First-principles data

Pt$_3$Pd (0001) [P6$_3$/mmc], thickness t = 9.3 Å; TASK (remark: doubtful); average DOS within approximately ±0.2 eV of the Fermi level 1.655 states/eV per atom